Simulation summary

- HfC (Fm-3m), interstitial Re: DFT-r2SCAN (remark: not checked against measurements) Re defect formation energy (reference: elemental bulk Re) 10.04 eV
- aqueous reaction of HF with the Si model cluster SiH₃-SiH₃ that cleaves its Si–Si bond, no explicit water beyond the model, etchant concentration 1 mol·L⁻¹, direct mechanism, no adduct formed: DLPNO-CCSD(T)/CBS//B3LYP-D4 plus ωB97M-V/SMD solvation (remark: this method missed its lab check) free energy of activation ΔG_act (25 °C, max. rise from reactants or any prior minimum) 200.9 kJ/mol, log10 of the Eyring rate constant per bond (s⁻¹) at 25 °C and 1 M etchant -22.4
- cubic AlSc (No. 221), Pt dopant on a Sc site: PBEsol on r2SCAN geometries (remark: not checked against measurements; may not be converged with the cell's size) dissolution energy of Pt with elemental bulk Pt and Sc as reference states -0.65 eV
- the aqueous cleavage of the In-O bond of InCl2(H2O)-OIn(OH)2(H2O) (a cluster model of In2O3) by H2O2 (keeping its O-O bond), 3 further explicit waters, etchant at 1 mol/L, a path on which the metal first binds the new group: B3LYP-D4/C-PCM (remark: this method missed its lab check; the metal has fewer neighbors than in many solids, so may react far more easily than its film; the metal may hold too few waters; ωB97M-V's barriers on metals are below measured ones; forms with a further bridge, which can be much lower, were left out) Gibbs free energy rise ΔG (25 °C, between the two barrier-defining points of ωB97M-V) 31.3 kJ/mol
- cubic Y₂O₃ (No. 206), Fe dopant on an Y site, Y site with O coordination number 6 and average bond distance 2.28 Å, supercell moment 4 μB for charge -1, 3 μB for charge -2, metastable atomic arrangement for charge -1: HSE06 + one-dimensional multiphonon theory (remark: a real capture probably passes through an excited state; such values missed their lab check badly, and real capture can be far faster) direct multiphonon electron capture cross-section at 300 K, charge state -1 1.8e-19 cm², direct multiphonon electron capture cross-section at 150 K, charge state -1 4e-21 cm², direct multiphonon electron capture cross-section at 450 K, charge state -1 9.5e-19 cm², electron capture coefficient C_n at 300 K by direct multiphonon capture, initial charge state -1 2.9e-12 cm³/s, E_a of the electron capture cross section around 300 K, defect initially in charge state -1 0.12 eV
- a 4-atom Ti cluster on Ag(111), unreacted with the surface: DFT-PBEsol (remark: the same calculation in r2SCAN+rVV10 missed its lab check) energy change on going from the flat-lying to the heaped or upright form 0.47 eV
- gas-phase dissociative electron attachment e⁻ + CoCp(CO)(py) → Co(CO)(py)⁻ + Cp, py: pyridine: ωB97M-V//ωB97X-D3(BJ) (remark: not checked against measurements; a ground state's spin is unsure; spin-contaminated) thermochemical reaction threshold ΔE(0 K) 2.21 eV
- dissociation of Zn(C₂H₅)₂* into Zn(C₂H₅)* and C₂H₅* on the Ir(111) surface precovered with C₂H₅ at 4.8 nm⁻², lateral cell area: 1.03 nm²: RPBE//rev-vdW-DF2 (remark: it may split as it lands; the reactant is unbound in this method, so this means little) intrinsic activation energy of the surface step, from the adsorbed reactant 0.16 eV
- hexagonal La₂O₃, pair made of a Si dopant on a La site and a N dopant on an O site, charge -2, at a 6-fold site of O, C1 but nearly Cs symmetry, local vibrational mode: the highest of 3, mainly a stretch of Si-N: DFT-r2SCAN (remark: its lab check passed, but had no case like this) harmonic vibrational wavenumber 660 cm-1, harmonic LVM frequency ω with ³⁰Si instead of ²⁸Si as the defect Si atom 657 cm-1, harmonic vibrational frequency with the defect's ¹⁴N replaced by ¹⁵N 644 cm-1
- the gas-phase ligand exchange SnH(CH3)3 + SiH4 → SnH2(CH3)2 + SiH3CH3: ωB97M-V//ωB97X-D3(BJ) (remark: not checked against measurements) ΔH‡(298 K) relative to separated reactants on the singlet surface 255.6 kJ/mol
- reaction Rh(C2H4)2(acac)* + O* → Rh(CH3C(O)CHC(CH2)O)(C2H4)2* + OH* on Rh(211) precovered with 7.9 O per nm², 1.78 nm² cell, acac: acetylacetonate: rev-vdW-DF2 (remark: this method missed its lab check on clean surfaces' barriers; the barrier may be too high, as the path starts above the reactants' lowest state; it binds differently on the clean surface; the clean surface's cell may differ in width) transition-state destabilization relative to the clean surface, both energies referenced to the gas (positive = less stable) 2.52 eV
- H/Si(001)-(2×1) (fully covered apart from the reacting sites), band of the Si-H stretch of SiH bonded to three Si (one mode per cell) at the reacting site after the step Ge2H6(g) → Ge2H5* + H* (at the two atoms of one dimer (bare Si and bare Si)), A_cell = 2.4 nm²: DFT-PBEsol (remark: not checked against measurements; the product may have lower forms) IR intensity per cell with the field normal to the surface 11 km/mol
- As dangling bond (backed by two Ga and one As) with added NH2 near the interface of Al2O3 on As-terminated GaAs(001), in the GaAs layer, 1.2 Å from its lower arsenic-terminated (001) boundary with Al₂O₃ (interface 2): TASK (remark: one site in one model; a lower structure may be missing; the passivant also bonds to other atoms; the same calculation in HSE06 missed its lab check) trap energy E_T − E_V for the 0/-1 transition, with respect to the GaAs valence band 1.51 eV, trap energy E_T − E_V for the -1/-2 transition, with respect to the GaAs valence band 1.26 eV
- Co (Fm-3m), Mn-C pair (Mn on Co's site and interstitial C), 108-site supercell: PBEsol on rescaled r2SCAN geometries (remark: not checked against measurements) E_b of the most stable configuration found (E_b > 0 for attraction) 0.135 eV
- the aqueous conversion of [GeF(OH)(H2O)2] (seesaw, singlet) to [GeF(OH)(H2O)] (trigonal pyramidal, singlet), balanced by liquid water: ωB97M-V/SMD//B3LYP-D4 with no outer waters (remark: not checked against measurements) standard-state Gibbs free energy change (25 °C) -15.5 kJ/mol
- hydroxylated monoclinic ZrO2(-111), with 4.5 bridging OH per nm², surface O atom (bonded to 3 Zr, and to Si of the adsorbate; 0.8 Å below the adsorbate-free surface's top heavy atom) beside intact adsorbed Si(nPr)(OMe)3, coverage 0.75 per nm²: r2SCAN ΔSCF on r2SCAN+rVV10 geometries (remark: its lab check passed, but had no case like this; a bond of the surface opens) O 1s BE (vs. E_vac of the adsorbate-free surface, one-point calibration to experiment) 535.60 eV, O 1s chemical shift referenced to the substrate's own O 1s line 0.94 eV, O 1s BE shift from the substrate line (initial-state part only) 0.46 eV, final-state (screening) contribution to the O 1s binding energy shift from the substrate line 0.48 eV
- a-In–Ga–Zn–O with cation ratio In:Ga:Zn = 3:2:1, O atom (bonded to 3 In; 2.95 Å from the defect) at interstitial H (charge -1; as H on metal; nearest metals Zn at 1.7 Å, In at 1.8 Å, In at 2.6 Å, In at 3.3 Å and Ga at 3.7 Å): HSE06 on r2SCAN geometries (remark: such values missed their lab check; a learned potential made the glass; usually not the lowest form at this charge) nuclear quadrupole coupling constant C_Q of ¹⁷O 4.60 MHz
- clean GaN(101̄0) surface, reaction Ga(CH3)3(g) → Ga(CH3)2* + CH3* (dissociative adsorption; Ga(CH3)2 goes to the N atom and CH3 to the Ga atom) at two top atoms that face each other across a trough (bare Ga and bare N), lateral cell area of 1.32 nm²: r2SCAN+rVV10 ZPE correction to the activation barrier, relative to the adsorbed state -0.01 eV, zero-point energy correction to the transition-state energy relative to the separated reactants 0.01 eV, ZPE shift of the initial-state adsorption energy (before reaction) 0.02 eV, zero-point energy correction to the reaction energy from the separated reactants to the product 0.02 eV
- Ga₂O₃ in the amorphous state, O atom (bonded to 3 Ga; 3.50 Å from the defect) at an O vacancy (charge +2; the missing O was bonded to 3 Ga; nearest metals Ga at 1.8 Å, Ga at 2.5 Å, Ga at 2.5 Å, Ga at 2.5 Å and Ga at 3.1 Å): HSE06 on r2SCAN geometries (remark: such values missed their lab check; a learned potential made the glass; includes a lasting rearrangement of the glass) nuclear quadrupole coupling constant C_Q of ¹⁷O 4.34 MHz
- NH₄⁺-assisted cleavage by F⁻ of the Si–O bond in a Si(OSiH₃)(OH)₂-OH cluster representing SiO₂ in water, 1 M pre-complexed etchant, +3 explicit H2O, associative route: ωB97M-V/SMD//B3LYP-D4 (remark: this method missed its lab check) relative electronic energy of the product complex (separated reactants set to zero) -47.5 kJ/mol
- MgSiO₃ in the amorphous state, reaction Mg-O + H2 → Mg-H + H-O of one molecule with one Mg-O bond, at one 2.03 Å bond picked as typical, with the attacked Mg bonded to 5 O, and the leaving O to 1 Si and 2 Mg at angles of 121° and 124° to the bond, before the molecule comes: r2SCAN+rVV10 (remark: a learned potential made the glass) Bader atomic charge Q of the attacked magnesium centre 1.70 e, net Bader charge on the departing O -1.64 e
- clean c-TaN(100) with a distorted structure, C atom (bonded to H and 2 C; one of 4 alike) of intact adsorbed benzotriazole, coverage 0.65 × 10¹⁴ cm⁻²: r2SCAN ΔSCF on r2SCAN+rVV10 geometries (remark: its lab check passed, but had no case like this; the thin slab distorts; the surface is metastable, as it has a lower form; the slab is probably too thin, so it may be 0.4 eV off) C 1s binding energy (referenced to the Fermi level, calibrated to one measured line) 284.94 eV
- β-Si₃N₄(0001) covered with OH (6.0 nm⁻²) and NH (6.0 nm⁻²), band of the antisymmetric deformation of CH3 bonded to Si (6 modes per cell) at the reacting site after the step O-H* + SiMe3(NMe2) → O-SiMe3* + HNMe2, A_cell = 1.5 nm²: DFT-PBEsol (remark: not checked against measurements; the product may have lower forms; rough, from few k-points) IR intensity per cell summed over both in-plane directions 12 km/mol
- HfO₂(001) (monoclinic, aminated, 3.8 bridging NH₂ + 3.8 bridging OH per nm²), surface N atom (bonded to 2 H and Hf, and to O of the adsorbate; 0.6 Å above the adsorbate-free surface's top heavy atom) beside adsorbed atomic O, coverage 0.95 × 10¹⁴ cm⁻²: r2SCAN+rVV10 (remark: the surface is metastable, as it has a lower form; at best metastable, as a reacted form is lower; a bond of the surface opens) N-H bond distance 1.02 Å, N-Hf bond distance 2.24 Å, nitrogen–oxygen bond distance to the adsorbate 1.43 Å